Relaxed structures from a DFT study of HfCp(NMe2)3 adsorbed on bare C54-TiSi2(001)

They can include metastable forms and reference structures, such as a clean host or a free molecule. Learned potentials proposed many of the starting structures, and made any amorphous part.

A slab (C11H23HfN3Si64Ti32), relaxed in r2SCAN+rVV10 with the first 48 atoms held:
134
Lattice="12.5473 0 0 -1.763 12.492 0 0 0 30" pbc="T T F"
Si 4.962 0.254 5
Ti 2.242 0.781 5
Si 12.07 1.307 5
Si 9.447 1.816 5
Ti 6.727 2.342 5
Si 4.008 2.869 5
Si 1.384 3.377 5
Ti 11.212 3.904 5
Si 8.493 4.43 5
Si 5.869 4.939 5
Ti 3.15 5.465 5
Si 0.43 5.992 5
Si 10.354 6.5 5
Ti 7.635 7.027 5
Si 4.915 7.553 5
Si 2.292 8.062 5
Ti -0.428 8.588 5
Si 9.4 9.115 5
Si 6.776 9.623 5
Ti 4.057 10.15 5
Si 1.337 10.676 5
Si -1.286 11.184 5
Ti 8.542 11.711 5
Si 5.822 12.238 5
Ti 0 0 7.127
Si 9.828 0.527 7.127
Si 7.204 1.035 7.127
Ti 4.485 1.562 7.127
Si 1.765 2.088 7.127
Si 11.689 2.596 7.127
Ti 8.97 3.123 7.127
Si 6.25 3.65 7.127
Si 3.627 4.158 7.127
Ti 0.907 4.684 7.127
Si 10.735 5.211 7.127
Si 8.112 5.719 7.127
Ti 5.392 6.246 7.127
Si 2.673 6.773 7.127
Si 0.049 7.281 7.127
Ti 9.877 7.808 7.127
Si 7.157 8.334 7.127
Si 4.534 8.842 7.127
Ti 1.815 9.369 7.127
Si -0.905 9.896 7.127
Si 9.019 10.404 7.127
Ti 6.299 10.931 7.127
Si 3.58 11.457 7.127
Si 0.956 11.965 7.127
Si 8.073 2.053 9.245
Si 4.477 5.188 9.23
Ti 8.077 9.377 9.235
Ti 4.514 12.49 9.24
Si 3.536 0.553 9.256
Si 0.924 1.052 9.305
Ti 10.742 1.568 9.286
Si 5.422 2.542 9.264
Ti 2.697 3.129 9.285
Si -0.018 3.596 9.285
Si 9.868 4.215 9.33
Ti 7.157 4.684 9.332
Ti -0.877 6.253 9.276
Si 6.316 7.305 9.253
Ti 3.613 7.809 9.338
Si 0.903 8.303 9.3
Si 10.798 8.832 9.251
Si 5.353 9.947 9.281
Si 2.732 10.434 9.255
Ti 0.027 10.935 9.305
Si 9.862 11.451 9.255
Si 7.236 11.935 9.277
Si 1.848 5.697 9.36
Si 8.954 6.78 9.389
Si 11.245 0.12 11.347
Si 3.304 1.827 11.341
Si 7.71 3.162 11.35
Ti 5.057 3.879 11.334
Si -0.265 4.932 11.296
Si 4.168 6.288 11.326
Si 11.041 7.632 11.322
Ti 8.577 0.749 11.385
Si 10.253 2.975 11.381
Si 6.73 6.22 11.368
Ti 5.791 8.641 11.364
Si 3.104 9.333 11.381
Si 0.532 9.512 11.382
Ti 10.36 10.143 11.378
Si 7.652 10.626 11.411
Ti 2.208 11.752 11.39
Si -0.501 12.317 11.396
Si 5.858 1.199 11.459
Si 8.479 8.265 11.489
Si 4.925 11.293 11.451
Ti 0.474 2.356 11.589
Si 2.377 4.374 11.567
Ti 1.458 7.017 11.604
Ti 9.361 5.497 11.882
H 11.422 5.261 12.88
N 0.69 2.505 13.745
N 1.641 6.681 13.756
H 11.203 1.918 13.927
C 9.687 4.285 13.934
Hf 0.517 4.741 13.879
C 10.728 5.289 13.919
H 9.834 3.222 13.989
H 3.57 5.83 13.996
C 10.023 6.547 13.985
H 10.469 7.528 14.016
H 2.154 1.016 14.148
H 2.787 2.661 14.054
C 8.428 4.911 14.051
C 8.642 6.31 14.08
H 3.531 7.598 14.11
H -0.13 7.819 14.051
H 7.482 4.407 14.178
H 7.882 7.068 14.192
C 1.936 2.064 14.393
C 2.983 6.678 14.359
H 1.357 8.677 14.433
H 12.361 0.73 14.502
C 12.147 1.805 14.456
C 0.86 7.7 14.489
H 1.85 2.146 15.482
H 12.036 2.187 15.481
H 2.914 6.617 15.451
H 0.748 7.42 15.545
H 2.508 4.357 15.925
N 0.429 4.763 15.939
H 10.975 5.187 16.404
C 1.685 4.535 16.627
C -0.62 5.017 16.903
H 1.972 5.397 17.249
H 1.636 3.659 17.293
H -0.393 5.899 17.522
H 11.808 4.169 17.595

A slab (C11H23HfN3Si64Ti32), relaxed in r2SCAN+rVV10 with the first 48 atoms held:
134
Lattice="12.5473 0 0 -1.763 12.492 0 0 0 30" pbc="T T F"
Si 4.962 0.254 5
Ti 2.242 0.781 5
Si 12.07 1.307 5
Si 9.447 1.816 5
Ti 6.727 2.342 5
Si 4.008 2.869 5
Si 1.384 3.377 5
Ti 11.212 3.904 5
Si 8.493 4.43 5
Si 5.869 4.939 5
Ti 3.15 5.465 5
Si 0.43 5.992 5
Si 10.354 6.5 5
Ti 7.635 7.027 5
Si 4.915 7.553 5
Si 2.292 8.062 5
Ti -0.428 8.588 5
Si 9.4 9.115 5
Si 6.776 9.623 5
Ti 4.057 10.15 5
Si 1.337 10.676 5
Si -1.286 11.184 5
Ti 8.542 11.711 5
Si 5.822 12.238 5
Ti 0 0 7.127
Si 9.828 0.527 7.127
Si 7.204 1.035 7.127
Ti 4.485 1.562 7.127
Si 1.765 2.088 7.127
Si 11.689 2.596 7.127
Ti 8.97 3.123 7.127
Si 6.25 3.65 7.127
Si 3.627 4.158 7.127
Ti 0.907 4.684 7.127
Si 10.735 5.211 7.127
Si 8.112 5.719 7.127
Ti 5.392 6.246 7.127
Si 2.673 6.773 7.127
Si 0.049 7.281 7.127
Ti 9.877 7.808 7.127
Si 7.157 8.334 7.127
Si 4.534 8.842 7.127
Ti 1.815 9.369 7.127
Si -0.905 9.896 7.127
Si 9.019 10.404 7.127
Ti 6.299 10.931 7.127
Si 3.58 11.457 7.127
Si 0.956 11.965 7.127
Si 3.687 0.432 9.239
Si 0.787 1.115 9.237
Ti 10.74 1.579 9.232
Si 8.018 2.114 9.233
Si 4.438 5.212 9.249
Ti 11.649 6.26 9.224
Si 8.987 6.725 9.245
Si 6.334 7.246 9.247
Si 5.391 9.888 9.209
Si 7.247 11.97 9.208
Ti 6.294 0.004 9.31
Si 5.383 2.611 9.302
Si -0.037 3.707 9.28
Si 9.912 4.127 9.268
Ti 7.175 4.685 9.287
Si 1.836 5.748 9.278
Ti 3.62 7.808 9.253
Ti 8.084 9.353 9.31
Si 2.738 10.371 9.347
Ti 0.023 10.934 9.338
Ti 2.679 3.118 9.362
Si 0.853 8.352 9.355
Si 10.792 8.855 9.369
Si 9.889 11.444 9.464
Si 2.162 0.556 11.073
Ti 8.443 0.778 11.306
Si 4.205 6.506 11.288
Si 8.596 7.801 11.34
Ti 5.953 8.606 11.309
Si 7.634 10.934 11.308
Si 5.125 11.018 11.277
Si 5.697 1.474 11.417
Ti 0.392 2.442 11.428
Si 10.203 2.804 11.385
Si 7.642 3.253 11.36
Ti 5.001 4.002 11.422
Si 2.089 4.598 11.404
Si -0.477 5.007 11.381
Ti 9.422 5.372 11.396
Si 6.745 6.089 11.431
Si 11.185 7.454 11.426
Si 11.205 0.423 11.471
Si 3.303 9.053 11.474
Si 0.457 9.627 11.501
Ti 1.433 7.062 11.596
Ti 2.507 11.622 11.639
Ti 9.971 9.904 11.928
Si 3.002 2.562 12.075
Hf 1.741 9.341 13.75
N 1.856 7.122 13.761
N 2.776 11.325 13.759
H 3.974 7.122 13.943
C 9.214 8.988 14.005
C 10.624 9.096 14.047
C 8.684 10.305 13.959
C 10.959 10.475 14.029
H 4.747 10.596 13.995
H 7.638 10.571 14.015
C 9.766 11.217 13.997
H 9.693 12.29 14.028
H 0.925 12.353 14.017
H 3.226 5.524 14.082
H -0.205 6.687 14.076
H 8.646 8.075 14.104
H -0.603 10.909 14.095
H 4.598 12.358 14.131
H 11.313 8.278 14.159
C 3.103 6.588 14.329
H 4.115 0.834 14.356
C 4.109 11.401 14.368
H 0.889 5.37 14.462
C 0.768 6.46 14.51
C 1.928 12.318 14.452
H 3.095 6.675 15.423
H 4.043 11.321 15.46
H 1.831 12.073 15.517
H 0.77 6.77 15.563
H 3.266 9.036 15.669
N 1.182 9.464 15.732
H -0.804 9.896 16.257
C 2.445 9.196 16.395
C 0.155 9.684 16.722
H 2.41 8.29 17.019
H 2.766 10.033 17.034
H 0.03 8.803 17.371
H 0.41 10.528 17.382

A slab (C11H23HfN3Si64Ti32), relaxed in rev-vdW-DF2 with the first 48 atoms held:
134
Lattice="12.6175 0 0 -1.7729 12.5619 0 0 0 30.168" pbc="T T F"
Si 4.99 0.255 5.028
Ti 2.255 0.785 5.028
Si 12.138 1.314 5.028
Si 9.5 1.826 5.028
Ti 6.765 2.355 5.028
Si 4.03 2.885 5.028
Si 1.392 3.396 5.028
Ti 11.275 3.926 5.028
Si 8.541 4.455 5.028
Si 5.902 4.967 5.028
Ti 3.168 5.496 5.028
Si 0.432 6.026 5.028
Si 10.412 6.536 5.028
Ti 7.678 7.066 5.028
Si 4.942 7.595 5.028
Si 2.305 8.107 5.028
Ti -0.43 8.636 5.028
Si 9.453 9.166 5.028
Si 6.814 9.677 5.028
Ti 4.08 10.207 5.028
Si 1.344 10.736 5.028
Si -1.293 11.247 5.028
Ti 8.59 11.777 5.028
Si 5.855 12.306 5.028
Ti 0 0 7.167
Si 9.883 0.53 7.167
Si 7.244 1.041 7.167
Ti 4.51 1.571 7.167
Si 1.775 2.1 7.167
Si 11.755 2.611 7.167
Ti 9.02 3.141 7.167
Si 6.285 3.67 7.167
Si 3.647 4.181 7.167
Ti 0.912 4.71 7.167
Si 10.795 5.24 7.167
Si 8.157 5.751 7.167
Ti 5.422 6.281 7.167
Si 2.688 6.811 7.167
Si 0.049 7.322 7.167
Ti 9.932 7.852 7.167
Si 7.197 8.381 7.167
Si 4.559 8.892 7.167
Ti 1.825 9.421 7.167
Si -0.91 9.951 7.167
Si 9.069 10.462 7.167
Ti 6.334 10.992 7.167
Si 3.6 11.521 7.167
Si 0.961 12.032 7.167
Si 3.566 0.547 9.301
Ti 10.803 1.577 9.327
Si 8.124 2.075 9.298
Si 5.448 2.559 9.309
Ti 2.714 3.149 9.343
Si -0.007 3.611 9.333
Si 4.507 5.226 9.281
Ti -0.885 6.29 9.321
Si 6.349 7.34 9.306
Si 10.849 8.882 9.305
Ti 8.124 9.43 9.288
Si 5.391 9.997 9.329
Si 2.741 10.481 9.31
Ti 0.026 10.996 9.35
Si 9.921 11.524 9.313
Si 7.27 12.004 9.326
Ti 4.539 12.559 9.299
Si 0.925 1.051 9.366
Si 9.922 4.231 9.387
Ti 7.196 4.711 9.377
Si 1.849 5.735 9.41
Si 9.006 6.814 9.441
Ti 3.632 7.853 9.376
Si 0.909 8.354 9.355
Si -0.268 4.964 11.346
Si 11.307 0.155 11.423
Ti 8.62 0.764 11.437
Si 3.305 1.805 11.395
Si 10.334 2.968 11.449
Si 7.762 3.21 11.416
Ti 5.069 3.903 11.382
Si 6.762 6.231 11.436
Si 4.17 6.341 11.388
Si 11.118 7.667 11.393
Ti 5.831 8.68 11.42
Si 3.127 9.354 11.448
Si 0.528 9.588 11.45
Ti 10.408 10.203 11.434
Ti 2.237 11.808 11.441
Si 5.88 1.245 11.511
Si 7.68 10.697 11.473
Si 4.982 11.331 11.508
Si -0.491 12.367 11.474
Ti 0.482 2.375 11.646
Si 2.38 4.42 11.632
Si 8.53 8.3 11.554
Ti 1.447 7.057 11.662
Ti 9.404 5.508 11.936
H 11.471 5.302 12.943
N 0.738 2.526 13.813
N 1.639 6.726 13.82
Hf 0.516 4.771 13.937
H 11.312 1.948 14.043
H 9.902 3.22 14.037
C 9.74 4.29 13.981
C 10.769 5.311 13.966
H 3.583 5.878 14.042
C 10.049 6.566 14.035
H 2.853 2.689 14.068
C 8.469 4.902 14.098
C 8.665 6.31 14.128
H 10.488 7.558 14.068
H -0.149 7.856 14.12
H 2.219 1.028 14.18
H 7.522 4.384 14.23
H 7.89 7.064 14.245
H 3.534 7.658 14.173
C 2.005 2.085 14.432
C 2.989 6.725 14.418
C 12.279 1.812 14.541
H 1.346 8.738 14.483
H 12.486 0.726 14.552
C 0.854 7.75 14.553
H 1.95 2.165 15.531
H 2.928 6.655 15.519
H 12.201 2.169 15.587
H 0.752 7.478 15.621
H 2.494 4.386 16.003
N 0.405 4.799 16.005
H 11.008 5.234 16.448
C 1.658 4.559 16.705
C -0.657 5.055 16.96
H 1.944 5.421 17.344
H 1.601 3.67 17.366
H -0.43 5.939 17.592
H 11.827 4.197 17.652

A slab (C11H23HfN3Si64Ti32), relaxed in vdW-DF2 with the first 48 atoms held:
134
Lattice="12.8861 0 0 -1.8106 12.8293 0 0 0 30.81" pbc="T T F"
Si 5.096 0.261 5.135
Ti 2.303 0.802 5.135
Si 12.396 1.342 5.135
Si 9.702 1.865 5.135
Ti 6.909 2.405 5.135
Si 4.116 2.946 5.135
Si 1.421 3.468 5.135
Ti 11.515 4.009 5.135
Si 8.722 4.55 5.135
Si 6.028 5.072 5.135
Ti 3.235 5.613 5.135
Si 0.442 6.154 5.135
Si 10.634 6.676 5.135
Ti 7.841 7.217 5.135
Si 5.048 7.757 5.135
Si 2.354 8.28 5.135
Ti -0.44 8.82 5.135
Si 9.654 9.361 5.135
Si 6.959 9.883 5.135
Ti 4.166 10.424 5.135
Si 1.373 10.964 5.135
Si -1.321 11.486 5.135
Ti 8.773 12.027 5.135
Si 5.979 12.568 5.135
Ti 0 0 7.319
Si 10.093 0.541 7.319
Si 7.399 1.063 7.319
Ti 4.606 1.604 7.319
Si 1.813 2.144 7.319
Si 12.005 2.666 7.319
Ti 9.212 3.207 7.319
Si 6.419 3.749 7.319
Si 3.725 4.27 7.319
Ti 0.931 4.811 7.319
Si 11.025 5.352 7.319
Si 8.331 5.873 7.319
Ti 5.538 6.415 7.319
Si 2.745 6.956 7.319
Si 0.05 7.478 7.319
Ti 10.144 8.019 7.319
Si 7.35 8.559 7.319
Si 4.656 9.081 7.319
Ti 1.864 9.622 7.319
Si -0.929 10.163 7.319
Si 9.262 10.685 7.319
Ti 6.469 11.226 7.319
Si 3.677 11.766 7.319
Si 0.982 12.288 7.319
Si 5.486 10.17 9.438
Ti 6.429 0.017 9.521
Si 3.637 0.543 9.509
Si 8.261 2.194 9.481
Si 5.569 2.597 9.497
Ti 2.803 3.167 9.5
Si 10.04 4.497 9.508
Ti 7.29 4.834 9.532
Si 4.58 5.39 9.475
Ti -0.834 6.423 9.529
Si 9.201 6.869 9.537
Ti 3.675 8 9.503
Si 0.967 8.534 9.531
Si 11.071 9.092 9.471
Si 2.892 10.645 9.544
Si 10.183 11.799 9.501
Si 7.339 12.25 9.49
Si 0.98 1.006 9.554
Ti 10.985 1.685 9.567
Si 0.025 3.68 9.575
Si 1.85 5.805 9.572
Si 6.516 7.477 9.582
Ti 8.339 9.57 9.633
Ti 0.083 11.167 9.558
Ti 8.829 0.858 11.544
Si 11.549 0.17 11.612
Ti 5.177 4.06 11.555
Si 4.126 6.559 11.626
Si -1.007 8.252 11.568
Ti 5.594 8.92 11.569
Si 1.73 9.611 11.595
Ti 10.382 10.354 11.618
Ti 2.443 12.08 11.632
Si 3.334 1.808 11.652
Si 7.685 3.197 11.711
Si 10.262 3.508 11.667
Si -0.373 4.889 11.677
Si 7.873 11.299 11.712
Si -0.651 12.513 11.692
Si 5.991 1.429 11.795
Ti 0.482 2.321 11.823
Si 2.51 4.408 11.755
Si 6.527 6.414 11.843
Si 9.504 7.596 11.845
Ti 1.317 7.038 11.851
Si 5.016 12.081 12.204
Si 7.964 9.217 12.693
Ti 8.553 5.24 12.962
Hf 1.362 4.549 14.043
N 0.397 2.512 14.13
N 1.125 6.807 14.114
H 11.234 3.072 14.189
H 11.879 6.863 14.221
H 2.291 1.58 14.531
H 3.215 7.149 14.458
H 11.518 1.367 14.563
H 4.576 4.388 14.629
H -0.228 8.392 14.642
H 0.895 0.502 14.695
C 11.909 2.386 14.693
C -0.146 7.3 14.725
H 2.194 8.578 14.686
C 2.251 7.493 14.834
C 1.257 1.523 14.867
H 6.662 3.86 15.03
H 9.177 3.011 15.103
C 8.87 4.045 15.096
C 7.527 4.499 15.05
C 9.72 5.183 15.121
C 7.54 5.926 15.054
C 8.902 6.349 15.1
H 6.678 6.573 15.055
H 9.245 7.37 15.133
H 10.797 5.169 15.161
C 4.175 4.31 15.643
N 2.718 4.365 15.6
H 11.899 2.607 15.771
H -0.194 7.044 15.795
H 1.229 1.715 15.948
H 2.21 7.288 15.912
H 4.537 3.366 16.082
H 4.6 5.134 16.239
H 1.034 4.383 16.903
C 2.131 4.331 16.951
H 2.389 3.405 17.487
H 2.471 5.18 17.563

A slab (C11H23HfN3Si64Ti32), relaxed in optB88-vdW with the first 48 atoms held:
134
Lattice="12.6778 0 0 -1.7814 12.6219 0 0 0 30.312" pbc="T T F"
Si 5.014 0.257 5.052
Ti 2.265 0.789 5.052
Si 12.195 1.321 5.052
Si 9.545 1.835 5.052
Ti 6.797 2.366 5.052
Si 4.05 2.899 5.052
Si 1.398 3.412 5.052
Ti 11.329 3.945 5.052
Si 8.581 4.476 5.052
Si 5.93 4.99 5.052
Ti 3.183 5.522 5.052
Si 0.434 6.054 5.052
Si 10.462 6.568 5.052
Ti 7.714 7.1 5.052
Si 4.966 7.632 5.052
Si 2.316 8.146 5.052
Ti -0.433 8.677 5.052
Si 9.498 9.21 5.052
Si 6.847 9.723 5.052
Ti 4.099 10.256 5.052
Si 1.351 10.787 5.052
Si -1.299 11.3 5.052
Ti 8.631 11.833 5.052
Si 5.883 12.365 5.052
Ti 0 0 7.201
Si 9.93 0.532 7.201
Si 7.279 1.046 7.201
Ti 4.532 1.578 7.201
Si 1.783 2.11 7.201
Si 11.811 2.623 7.201
Ti 9.063 3.156 7.201
Si 6.315 3.688 7.201
Si 3.665 4.201 7.201
Ti 0.916 4.733 7.201
Si 10.847 5.265 7.201
Si 8.196 5.779 7.201
Ti 5.448 6.311 7.201
Si 2.701 6.843 7.201
Si 0.049 7.357 7.201
Ti 9.98 7.889 7.201
Si 7.231 8.421 7.201
Si 4.581 8.934 7.201
Ti 1.834 9.466 7.201
Si -0.914 9.999 7.201
Si 9.113 10.512 7.201
Ti 6.364 11.045 7.201
Si 3.617 11.576 7.201
Si 0.966 12.089 7.201
Ti 6.338 0.007 9.323
Si 3.594 0.55 9.342
Si 8.169 2.093 9.312
Ti 2.751 3.142 9.325
Si 4.535 5.272 9.335
Si 2.752 10.543 9.347
Si 7.292 12.055 9.319
Si 0.912 1.082 9.39
Ti 10.849 1.592 9.386
Si 5.471 2.559 9.356
Si -0.028 3.712 9.434
Si 9.933 4.306 9.427
Ti 7.213 4.727 9.402
Si 1.839 5.778 9.409
Ti -0.888 6.318 9.4
Si 9.018 6.734 9.384
Si 6.4 7.391 9.354
Ti 3.657 7.891 9.431
Si 0.889 8.373 9.433
Si 10.94 8.903 9.368
Ti 8.215 9.419 9.444
Si 5.425 10.052 9.365
Ti 0.022 11.037 9.413
Si 9.991 11.58 9.36
Ti 8.664 0.775 11.415
Si 3.281 1.825 11.432
Si 10.313 3.028 11.447
Si 7.654 3.142 11.418
Ti 5.069 3.916 11.412
Si 10.102 7.608 11.356
Si 11.404 0.145 11.481
Si 2.406 4.409 11.474
Si 6.783 6.338 11.473
Si 4.269 6.39 11.499
Ti 5.766 8.733 11.46
Si 2.992 9.413 11.479
Si 0.406 9.513 11.525
Ti 10.428 10.252 11.473
Si 7.691 10.983 11.506
Ti 2.258 11.887 11.474
Si -0.467 12.5 11.487
Si 5.957 1.202 11.594
Si -0.365 4.97 11.551
Si 4.978 11.428 11.563
Ti 0.461 2.403 11.675
Ti 1.495 7.044 11.685
Si 8.22 8.844 12.208
Ti 9.083 5.222 12.255
H 4.786 4.547 13.727
H -0.861 7.07 13.715
Hf 1.365 4.613 13.762
N 0.584 2.512 13.914
N 1.245 6.86 13.867
H 11.186 2.814 14.013
H 2.57 1.771 14.192
H 6.918 3.955 14.163
C 7.818 4.551 14.213
C 7.906 5.971 14.219
H 7.078 6.668 14.2
H 3.309 7.145 14.316
H -0.038 8.503 14.347
H 1.284 0.558 14.407
H 9.349 2.974 14.446
C 9.12 4.028 14.378
C 9.274 6.321 14.379
C -0.039 7.4 14.358
H 11.688 1.175 14.461
C 11.953 2.245 14.533
C 10.02 5.117 14.479
H 9.659 7.33 14.458
H 2.297 8.6 14.518
C 1.558 1.613 14.578
H 11.09 5.046 14.629
C 2.329 7.505 14.646
C 4.479 4.236 14.745
H 4.813 3.194 14.921
N 3.059 4.399 14.873
H 5.039 4.889 15.441
H -0.24 7.077 15.399
H 11.943 2.517 15.607
H 1.564 1.781 15.669
H 2.225 7.291 15.725
C 2.611 4.377 16.261
H 1.506 4.495 16.321
H 2.847 3.426 16.771
H 3.042 5.205 16.852

A slab (C11H23HfN3Si64Ti32), relaxed in rev-vdW-DF2 with the first 48 atoms held:
134
Lattice="12.6175 0 0 -1.7729 12.5619 0 0 0 30.168" pbc="T T F"
Si 4.99 0.255 5.028
Ti 2.255 0.785 5.028
Si 12.138 1.314 5.028
Si 9.5 1.826 5.028
Ti 6.765 2.355 5.028
Si 4.03 2.885 5.028
Si 1.392 3.396 5.028
Ti 11.275 3.926 5.028
Si 8.541 4.455 5.028
Si 5.902 4.967 5.028
Ti 3.168 5.496 5.028
Si 0.432 6.026 5.028
Si 10.412 6.536 5.028
Ti 7.678 7.066 5.028
Si 4.942 7.595 5.028
Si 2.305 8.107 5.028
Ti -0.43 8.636 5.028
Si 9.453 9.166 5.028
Si 6.814 9.677 5.028
Ti 4.08 10.207 5.028
Si 1.344 10.736 5.028
Si -1.293 11.247 5.028
Ti 8.59 11.777 5.028
Si 5.855 12.306 5.028
Ti 0 0 7.167
Si 9.883 0.53 7.167
Si 7.244 1.041 7.167
Ti 4.51 1.571 7.167
Si 1.775 2.1 7.167
Si 11.755 2.611 7.167
Ti 9.02 3.141 7.167
Si 6.285 3.67 7.167
Si 3.647 4.181 7.167
Ti 0.912 4.71 7.167
Si 10.795 5.24 7.167
Si 8.157 5.751 7.167
Ti 5.422 6.281 7.167
Si 2.688 6.811 7.167
Si 0.049 7.322 7.167
Ti 9.932 7.852 7.167
Si 7.197 8.381 7.167
Si 4.559 8.892 7.167
Ti 1.825 9.421 7.167
Si -0.91 9.951 7.167
Si 9.069 10.462 7.167
Ti 6.334 10.992 7.167
Si 3.6 11.521 7.167
Si 0.961 12.032 7.167
Ti 6.329 0.008 9.348
Si 3.705 0.453 9.311
Si 0.797 1.098 9.284
Ti 10.801 1.577 9.309
Si 8.066 2.13 9.281
Si -0.025 3.722 9.325
Si 9.949 4.159 9.311
Ti 7.212 4.719 9.341
Si 4.467 5.244 9.3
Si 1.832 5.781 9.331
Ti 11.711 6.297 9.291
Si 9.039 6.788 9.293
Si 6.35 7.294 9.296
Ti 3.635 7.852 9.308
Si 5.419 9.953 9.258
Si 7.275 12.039 9.258
Si 5.403 2.619 9.357
Ti 2.693 3.139 9.404
Si 0.867 8.41 9.417
Si 10.841 8.918 9.412
Ti 8.112 9.418 9.355
Si 2.743 10.431 9.395
Ti 0.026 10.992 9.376
Si 9.954 11.473 9.451
Si 2.125 0.48 11.171
Si 5.141 11.105 11.337
Ti 8.521 0.803 11.353
Si 10.262 2.89 11.43
Si 7.678 3.278 11.427
Si -0.492 4.964 11.432
Ti 9.473 5.44 11.432
Si 4.209 6.534 11.367
Si 8.636 7.889 11.399
Ti 5.97 8.665 11.359
Si 7.659 10.997 11.373
Si 11.435 0.274 11.472
Si 5.721 1.443 11.486
Ti 0.404 2.425 11.47
Ti 5.022 4.014 11.466
Si 2.093 4.618 11.473
Si 6.774 6.137 11.491
Si 11.227 7.555 11.479
Si 3.305 9.092 11.539
Ti 1.421 7.1 11.646
Si 0.42 9.74 11.596
Ti 2.518 11.683 11.685
Ti 10.028 10.031 11.987
Si 3.024 2.545 12.093
N 1.8 7.152 13.808
Hf 1.767 9.4 13.816
N 2.825 11.389 13.809
H 3.923 7.076 14.016
C 8.689 10.29 14.033
H 4.792 10.612 14.016
H -0.295 6.79 14.073
C 9.348 9.028 14.068
C 10.745 9.274 14.096
H 7.614 10.451 14.088
C 10.948 10.684 14.079
H -0.717 11.207 14.107
C 9.681 11.307 14.06
H 0.98 12.435 14.109
H 9.497 12.376 14.094
H 3.107 5.496 14.159
H 8.869 8.056 14.159
H -1.101 8.519 14.195
H 4.679 12.39 14.174
H 4.207 0.847 14.406
C 3.021 6.574 14.399
C 4.17 11.432 14.406
H 0.751 5.429 14.501
C 0.667 6.532 14.536
C 2.002 12.397 14.52
H 3.005 6.671 15.5
H 4.114 11.34 15.508
H 0.651 6.852 15.596
H 1.932 12.158 15.597
H 3.336 9.017 15.815
N 1.267 9.535 15.824
H -0.72 10.086 16.276
C 2.505 9.225 16.524
C 0.222 9.841 16.778
H 2.412 8.328 17.172
H 2.843 10.066 17.165
H 0.503 10.701 17.422
H 0.032 8.985 17.459

A slab (C11H23HfN3Si64Ti32), relaxed in vdW-DF2 with the first 48 atoms held:
134
Lattice="12.8861 0 0 -1.8106 12.8293 0 0 0 30.81" pbc="T T F"
Si 5.096 0.261 5.135
Ti 2.303 0.802 5.135
Si 12.396 1.342 5.135
Si 9.702 1.865 5.135
Ti 6.909 2.405 5.135
Si 4.116 2.946 5.135
Si 1.421 3.468 5.135
Ti 11.515 4.009 5.135
Si 8.722 4.55 5.135
Si 6.028 5.072 5.135
Ti 3.235 5.613 5.135
Si 0.442 6.154 5.135
Si 10.634 6.676 5.135
Ti 7.841 7.217 5.135
Si 5.048 7.757 5.135
Si 2.354 8.28 5.135
Ti -0.44 8.82 5.135
Si 9.654 9.361 5.135
Si 6.959 9.883 5.135
Ti 4.166 10.424 5.135
Si 1.373 10.964 5.135
Si -1.321 11.486 5.135
Ti 8.773 12.027 5.135
Si 5.979 12.568 5.135
Ti 0 0 7.319
Si 10.093 0.541 7.319
Si 7.399 1.063 7.319
Ti 4.606 1.604 7.319
Si 1.813 2.144 7.319
Si 12.005 2.666 7.319
Ti 9.212 3.207 7.319
Si 6.419 3.749 7.319
Si 3.725 4.27 7.319
Ti 0.931 4.811 7.319
Si 11.025 5.352 7.319
Si 8.331 5.873 7.319
Ti 5.538 6.415 7.319
Si 2.745 6.956 7.319
Si 0.05 7.478 7.319
Ti 10.144 8.019 7.319
Si 7.35 8.559 7.319
Si 4.656 9.081 7.319
Ti 1.864 9.622 7.319
Si -0.929 10.163 7.319
Si 9.262 10.685 7.319
Ti 6.469 11.226 7.319
Si 3.677 11.766 7.319
Si 0.982 12.288 7.319
Ti 6.479 0.028 9.539
Si 3.866 0.451 9.518
Si 0.777 1.126 9.502
Si 8.335 2.15 9.475
Si 5.405 2.638 9.544
Si -0.035 3.832 9.515
Si 10.15 4.223 9.508
Ti 7.351 4.767 9.52
Si 4.565 5.389 9.483
Si 1.885 5.878 9.5
Si 9.188 6.971 9.499
Si 6.521 7.388 9.498
Ti 3.738 7.998 9.459
Si 0.97 8.524 9.544
Si 11.029 9.278 9.508
Si 5.504 10.21 9.497
Si 2.818 10.619 9.522
Ti 0.117 11.226 9.491
Si 10.226 11.635 9.547
Si 7.477 12.188 9.481
Ti 11.023 1.605 9.65
Ti 2.77 3.193 9.575
Ti 11.914 6.517 9.554
Ti 8.262 9.564 9.575
Si 2.318 0.741 11.29
Si 6.889 2.396 11.442
Ti 8.855 0.71 11.554
Ti 0.445 2.555 11.643
Ti 4.993 4.106 11.634
Ti 9.917 5.684 11.573
Si 4.261 6.695 11.622
Ti 6.104 8.824 11.553
Si 0.483 9.714 11.618
Si 5.091 11.445 11.644
Si 2.083 4.698 11.672
Si -0.377 5.053 11.651
Si 6.782 6.131 11.682
Si 11.152 8.347 11.689
Si 3.423 9.202 11.712
Si 9.751 3.138 11.778
Ti 1.466 7.227 11.791
Ti 2.27 11.779 11.776
Si 9.627 12.141 11.843
Si 8.498 7.796 11.867
Si 7.433 10.997 11.913
Si 2.974 2.713 12.58
Si 11.219 1.466 12.697
Ti 9.364 9.783 13.107
H -0.202 11.605 13.94
Hf 2.268 9.422 13.996
N 1.936 11.657 14.013
N 1.351 7.383 14.12
H -0.72 7.863 14.171
H 2.269 0.339 14.428
H 4.686 0.695 14.519
H -0.37 6.173 14.549
H 3.271 6.503 14.517
C 0.592 12.084 14.515
H 3.976 12.132 14.47
H 5.52 9.102 14.619
H 1.906 5.39 14.697
C -0.02 7.206 14.677
C 2.973 12.456 14.749
C 2.24 6.421 14.859
H 10.079 12.049 15.12
H -1.188 9.899 15.194
C 10.621 9.878 15.202
C 8.418 10.552 15.208
C 9.766 11.017 15.161
H 7.537 11.173 15.212
H 10.15 7.694 15.328
H 7.604 8.465 15.331
C 9.807 8.716 15.284
C 8.45 9.127 15.279
N 3.643 9.302 15.535
C 5.086 9.121 15.622
H 0.471 11.824 15.579
H -0.039 7.43 15.755
H 2.863 12.335 15.836
H 2.213 6.621 15.938
H 5.349 8.175 16.127
H 5.566 9.936 16.186
H 1.932 9.537 16.783
C 3.022 9.406 16.867
H 3.407 10.269 17.431
H 3.192 8.502 17.47
